Computed values

Crystal & Theory & Remark & Result \\
\hline
formation of cyclo[C(CHCH2)CCHCHCH]* and H* from cyclo[C(CHCH3)CCHCHCH]* on the Ru(10-15) facet & RPBE//rev-vdW-DF2 & - & activation barrier from the adsorbed reactant 0.40 eV \\
the reaction BH2OC(CF3)(CHC(CF3)(O))* → BHOC(CF3)(CHC(CF3)(O))* + H* on Ir(211) & optB88-vdW//rev-vdW-DF2 & the same calculation in rev-vdW-DF2 missed its lab check; a bond is so stretched that an adsorbate may be little more than its pieces; the barrier may be far too high, as the path may not begin at the reactant's lowest pose & activation barrier from the adsorbed reactant 0.42 eV \\
Si(CH3)3(OH)(ads) → Si(CH3)2(OH)(ads) + CH3(ads) on Mo(110) & r²SCAN+rVV10//rev-vdW-DF2 & the same calculation in rev-vdW-DF2 missed its lab check; the saddle is mainly another motion than the bond's breaking & activation barrier from the adsorbed reactant 0.66 eV; energy of the transition state relative to the gas-phase reactant -0.50 eV \\
the reaction CF2C(O)CC(CF3)O* → CC(CF3)O* + CF2CO* on Rh(211) & optB88-vdW//rev-vdW-DF2 & the same calculation in rev-vdW-DF2 missed its lab check & activation barrier from the adsorbed reactant 0.98 eV \\
splitting of chemisorbed AlH2I into adsorbed AlH2 and an iodine adatom on Al-terminated Al3Ti(110) & optB88-vdW//rev-vdW-DF2 & the same calculation in rev-vdW-DF2 missed its lab check & activation barrier from the adsorbed reactant 0.20 eV; energy of the transition state relative to the gas-phase reactant -1.80 eV \\
the reaction CH3N* → CH3* + N* on Ni/Si-terminated NiSi(111) & r²SCAN+rVV10//rev-vdW-DF2 & the same calculation in rev-vdW-DF2 missed its lab check & activation barrier from the adsorbed reactant 2.29 eV \\